Calculations on a neutral ruthenium vacancy defect in rhombohedral RuRh [R-3m] (supercell of 32 atoms, under ruthenium-rich conditions) with PBE yield a formation energy of 2.0 eV.

Calculations on neutral indium on the scandium site in rhombohedral ScInO3 [R-3] (40 atoms per supercell, pure elements as reference) with LDA (remark: doubtful: it includes the strain energy of another functional's geometry) yield a formation energy of 5.3 eV.